Calculated properties

Ca2LaNi4Ga2 in No. 12 | r²SCAN | resistivity × MFP, worst axis 25.8 ×10⁻¹⁶ Ω m²